Calculated properties

Q: What does rev-vdW-DF2 give for Al_6/α-cristobalite SiO2(101), F coverage 4.9 per nm² (unreacted with the surface) (remark: the same calculation in r2SCAN+rVV10 missed its lab check; rests on an intact structure that is metastable against reacting with the surface; the flat form isn't level)?
A: The energy of the heaped or upright form less the flat-lying form is -0.77 eV.

Q: What does rev-vdW-DF2 give for Au_5/m-HfO2(-111) (clean surface) (unreacted with the surface) (remark: the same calculation in r2SCAN+rVV10 missed its lab check; rests on an intact structure that is metastable against reacting with the surface)?
A: The energy of the heaped or upright form less the flat-lying form is -0.06 eV.

Q: What does RPBE give for a 5-atom W cluster on bare TiC(100) (unreacted with the surface) (remark: the same calculation in r2SCAN+rVV10 missed its lab check)?
A: The energy of the heaped or upright form less the flat-lying form is -0.83 eV.

Q: What does r²SCAN+rVV10 give for 5-atom molybdenum cluster on the (111) surface of copper (unreacted with the surface) (remark: this method missed its lab check)?
A: The energy of the heaped or upright form less the flat-lying form is 0.29 eV.

Q: What does rev-vdW-DF2 give for W_4/GaN(10-10) (clean surface) (unreacted with the surface) (remark: the same calculation in r2SCAN+rVV10 missed its lab check; rests on an intact structure that is metastable against reacting with the surface; the flat form isn't level)?
A: The energy of the heaped or upright form less the flat-lying form is 0.55 eV.

Task: estimate the r²SCAN+rVV10 result for a supported Pd_2 cluster on a single layer of WSe2 (unreacted with the surface) (remark: this method missed its lab check).
Answer: energy of the heaped or upright form less the flat-lying form 1.91 eV

Q: What does rev-vdW-DF2 give for Pt_4 on clean α-Al2O3(0001) (unreacted with the surface) (remark: the same calculation in r2SCAN+rVV10 missed its lab check; the flat form isn't level)?
A: The energy of the heaped or upright form less the flat-lying form is 0.56 eV.

Q: What does r²SCAN+rVV10 give for 5-atom tin cluster on the (111) surface of silicon, each top Si atom capped by one H (unreacted with the surface) (remark: this method missed its lab check; rests on an intact structure that is metastable against reacting with the surface)?
A: The energy of the heaped or upright form less the flat-lying form is -0.96 eV.

Task: estimate the r²SCAN+rVV10 result for Au3 cluster on freestanding monolayer MoS2 with one in 16 top S atoms missing (unreacted with the surface) (remark: this method missed its lab check; the flat form isn't level).
Answer: energy of the heaped or upright form less the flat-lying form -0.26 eV

Q: What does r²SCAN+rVV10 give for a 4-atom Zn cluster on Ru(0001) (unreacted with the surface) (remark: this method missed its lab check; a larger cell may hold a lower, longer shape; the program warned about an electronic state)?
A: The energy of the heaped or upright form less the flat-lying form is 1.06 eV.

Q: What does PBEsol give for 5-atom gold cluster on the (111) surface of aluminum (unreacted with the surface) (remark: the same calculation in r2SCAN+rVV10 missed its lab check; a larger cell may hold a lower, longer shape)?
A: The energy of the heaped or upright form less the flat-lying form is 0.67 eV.

Task: estimate the r²SCAN+rVV10 result for a 5-atom Pd cluster on bare TiN(100) (unreacted with the surface) (remark: this method missed its lab check).
Answer: energy of the heaped or upright form less the flat-lying form -0.43 eV